First-principles data

r2SCAN+rVV10 shifted to the HSE06 gap predicts that SnGaCuSe$_{4}$ [I$\bar{4}$, no. 82] has a calculated optical absorption onset relative to E$_{g}$ of 0.03 eV, an energy at which direct absorption first reaches 10 per micrometre of 2.15 eV, an α$_{dir}$(589 nm) of 8.9 per μm and a maximum theoretical PV efficiency for a 0.5-micrometer-thick absorber (direct absorption only) of 31.8 %.
DFT-r2SCAN gives Zr$_{2}$Se$_{2}$S [C2/c, no. 15] a heat of formation of -1.63 eV atom⁻¹.